Computed values

## InGaSe2 (R3m), +2.4% uniaxial strain along [11-20]
SevenNet-l3i5+D3(BJ) (machine-learned potential) results
energy relative to the unstrained cell: 2.247 meV/atom
uniaxial stress, positive in tension: 1.109 GPa

## monoclinic Sc₅AlN₆ (C2/m, monoclinic)
r2SCAN results
formation energy: -2.03 eV/atom

## Al4N3F3 (C2), -1% biaxial strain in the (001) plane
PBE results
calculated band gap: 2.94 eV

## tetragonal TeMoO₆ (P4/mmm, tetragonal), on the lattice of WMoO6
PBEsol results
remark: doubtful
density of states within about 0.2 eV of the Fermi level: 0.136 states/eV per atom